Task: estimate the DFT (PBEsol) result for orthorhombic MgGeAs2 [Pna2_1, #33].
Answer: formation energy per atom -0.23 eV/atom

Q: What does DFT (PBEsol) give for orthorhombic HfZrN2 [Fdd2, #43]?
A: The formation energy per atom is -1.94 eV/atom.

Task: estimate the MS2 result for tetragonal HfTiN2 [P4/mmm, #123] (remark: doubtful: it includes the strain energy of another functional's geometry).
Answer: formation energy per atom -1.77 eV/atom

Task: estimate the SevenNet-l3i5 (machine-learned potential) result for ScAlN2 [P3m1].
Answer: formation energy per atom -1.47 eV/atom

Task: estimate the DFT (PBE) result for Na6CSe [P-6m2] (remark: doubtful: it includes the strain energy of another functional's geometry).
Answer: formation energy per atom 0.12 eV/atom

Task: estimate the PET-OMat-S (machine-learned potential) result for eta-AuSn4 [Ccce].
Answer: formation energy per atom -0.09 eV/atom
Experiment gives AuSn4 (phase not stated) a formation enthalpy of -9.25 kcal/mol (298.15 K).

Q: What does MACE-MPA-0 (machine-learned potential) give for rhombohedral Ti3Mo3Co7 [R3m, #160]?
A: The formation energy per atom is -0.21 eV/atom.

Task: estimate the DFT (PBE) result for monoclinic W3NbGe2Si6 [C2/m, #12].
Answer: formation energy per atom -0.26 eV/atom

Task: estimate the DFT (PBEsol) result for tetragonal KLaSn2Se6 [P4/mmm, #123].
Answer: formation energy per atom -0.78 eV/atom

Task: estimate the r²SCAN+D3(BJ) result for trigonal InGa3Se4 [P3m1, #156].
Answer: formation energy per atom -0.66 eV/atom

Task: estimate the WC result for orthorhombic NaLi2S3 [Amm2, #38] (remark: doubtful: it includes the strain energy of another functional's geometry).
Answer: formation energy per atom -0.88 eV/atom

Q: What does DFT-LDA give for TaMnAl10 [P312]?
A: The formation energy per atom is -0.17 eV/atom.